We ran r²SCAN on Cl6KNa2Y (space group R3) and found that its mean atomic volume is 28.2 Å^3/atom.
We ran HISS on Co2Ge2Zn (space group P-3m1) and found that its mean atomic volume is 12.8 Å^3/atom.